Task: estimate the r2SCAN+rVV10 result for Fd-3m Si(110) on I-42d ZnSiAs2(110) (remark: not checked against measurements).
Answer: valence offset (film less substrate) 0.07 eV and conduction offset (film less substrate) -0.52 eV

Task: estimate the r2SCAN+rVV10 with HSE06 band edges result for the Li2CeN2(0001) [P-3m1]/B6As(0001) [R-3m] heterointerface.
Answer: valence offset (film less substrate) 1.78 eV and conduction offset (film less substrate) 1.07 eV

Q: What does hybrid DFT (HSE06) give for the CuAlSe2(101) [I-42d]/CuInS2(101) [I-42d] heterointerface (remark: not checked against measurements)?
A: The valence offset (film less substrate) is 0.01 eV and the conduction offset (film less substrate) is 1.13 eV.

Task: estimate the r2SCAN+rVV10 with HSE06 band edges result for F-43m InSb(110) on Pnma GeS(001).
Answer: valence offset (film less substrate) 0.60 eV and conduction offset (film less substrate) -1.00 eV

Task: estimate the r2SCAN+rVV10 with HSE06 band edges result for the SnSb2Te4(0001) [R-3m]/K2O(111) [Fm-3m] heterointerface.
Answer: valence offset (film less substrate) 0.45 eV and conduction offset (film less substrate) -2.55 eV

Task: estimate the r2SCAN+rVV10 with HSE06 band edges result for P21/m ZrSe3(001) on P21/m HfSe3(001).
Answer: valence offset (film less substrate) -0.02 eV and conduction offset (film less substrate) 0.10 eV

Task: estimate the r2SCAN+rVV10 with HSE06 band edges result for the Na3OCl(100) [Pm-3m]/SrTiO3(100) [Pm-3m] heterointerface.
Answer: valence offset (film less substrate) -0.49 eV and conduction offset (film less substrate) -0.16 eV

Task: estimate the r2SCAN+rVV10 with HSE06 band edges result for the Ag2BaSnSe4(001) [I222]/La2SiO5(100) [P21/c] heterointerface.
Answer: valence offset (film less substrate) 2.38 eV and conduction offset (film less substrate) -2.99 eV

Q: What does r2SCAN+rVV10 with HSE06 band edges give for the SrZrO3(010) [Pnma]/CaNb2O4(100) [Pbcm] heterointerface?
A: The valence offset (film less substrate) is -3.62 eV and the conduction offset (film less substrate) is -0.41 eV.

Q: What does r2SCAN+rVV10 with HSE06 band edges give for the OsSi(110) [P213]/AlP(110) [F-43m] heterointerface?
A: The valence offset (film less substrate) is 1.67 eV and the conduction offset (film less substrate) is 0.20 eV.

Task: estimate the r2SCAN+rVV10 with HSE06 band edges result for the ScVO4(100) [I41/amd]/InGaSb2(100) [P-4m2] [zincblende (110)] heterointerface.
Answer: valence offset (film less substrate) -4.02 eV and conduction offset (film less substrate) 0.01 eV

Q: What does r2SCAN+rVV10 with HSE06 band edges give for the Hg2GeSe4(001) [I-4]/NaCl(100) [Fm-3m] heterointerface?
A: The valence offset (film less substrate) is 2.30 eV and the conduction offset (film less substrate) is -3.26 eV.